Calculated properties

Cd4ZnHgSe5Te (space group Cm), +3% [001] uniaxial strain by Stillinger-Weber (force field) → E_strained − E_unstrained 5.203 meV/atom, σ (uniaxial, tension positive) 2.005 GPa
MnCuCoAl (space group F-43m) by LDA → magnetic moment 0.93 Bohr magnetons per atom